| crystal | space group | functional | result |
|---|---|---|---|
| Li$_3$Pb | Fm-3m, No. 225 | GGA-PBEsol | ξ$_0$ (clean limit) 1638 nm; twice the first moment of the Eliashberg function α²F(ω) 249 meV²; intrinsic London penetration depth 41 nm; logarithmic average phonon frequency ω$_{log}$ 11.9 meV |
| Ag3Sb | Pmm2 | GGA-PBEsol | ξ$_0$ (clean limit) 853 nm; twice the first moment of the Eliashberg function α²F(ω) 46 meV²; relative spread of the superconducting gap Δ$_k$ across the Fermi surface 65 %; intrinsic London penetration depth 39 nm; logarithmic average phonon frequency ω$_{log}$ 6.0 meV |
| ZrPtAl | P-62m | GGA-PBEsol | ξ$_0$ (clean limit) 114 nm; twice the first moment of the Eliashberg function α²F(ω) 134 meV²; relative spread of the superconducting gap Δ$_k$ across the Fermi surface 82 %; intrinsic London penetration depth 81 nm; logarithmic average phonon frequency ω$_{log}$ 10.3 meV |
| CuSe2 | Pa-3 | GGA-PBEsol | ξ$_0$ (clean limit) 104 nm; twice the first moment of the Eliashberg function α²F(ω) 148 meV²; relative spread of the superconducting gap Δ$_k$ across the Fermi surface 35 %; intrinsic London penetration depth 69 nm; logarithmic average phonon frequency ω$_{log}$ 12.3 meV |